At the PBEsol ΔSCF on r2SCAN+rVV10 geometries level, a surface Ga atom (bonded to 3 O, and to Co of the adsorbate; 1.9 Å below the adsorbate-free surface's top heavy atom) beside intact adsorbed CoCp(CO)2 on clean surface of InGaZnO$_4$ in the amorphous phase (at a coverage of 0.86/nm²) (remark: its lab check passed, but had no case like this; one small patch, and a learned potential made the glass; its calibration, in a metal, may not carry over; a bond of the surface opens) shows a Ga 2p3/2 binding energy (referenced to the vacuum level of the adsorbate-free surface, calibrated to one measured line) of 1122.38 eV.